GFN1-xTB (tight binding) gives Pb3CdTe4 (Imma, No. 74) a volume of 29.9 Å³/atom. r2SCAN+rVV10 gives MoTaS2Se2 (P-6m2, No. 187) a density of states within about 0.2 eV of the Fermi level of 0.420 states/eV per atom.